melt-quenched amorphous 64SiO2-36GeO2 (mol%) by r2SCAN+rVV10 (remark: a learned potential made the glass) → mass density (ρ) 2.772 g/cm³, Young modulus 62.6 GPa, avg. CN of cations 4.00, mean bond length 1.667 Å, energy of formation from the elements -2.52 eV/atom